Simulation summary

## a-SiO2/a-InGaZnO4 stack (model 2), O atom (bonded to 2 Zn at 1.87 to 1.89 Å and 1 In at 2.07 Å; 1.2 Å into the amorphous InGaZnO4 from the interface) in a stack
r2SCAN ΔSCF on HSE06 geometries results
remark: atoms' shifts narrowly missed their lab check; one small model of the interface
O 1s core-level shift with respect to the mean binding energy in the a-InGaZnO4 interior: -0.48 eV